Task: estimate the DFT-PBEsol result for Sr4Ca3 (I4/mmm).
Answer: calculated energy band gap 0.00 eV